{"formula": "Bi3Zr in contact with Al2O3", "xc": "r2SCAN", "remark": "a learned potential made the glass", "electrode work function (WF) after interface cleavage [eV]": 4.035, "ideal work of separation with unrelaxed surfaces [J/m²]": 0.446}
{"formula": "RbAlF4(001) with a CuS2(100) overlayer", "xc": "r²SCAN+rVV10", "remark": "this method failed a lab check: work of separation", "work of interfacial separation [J/m²]": 0.14}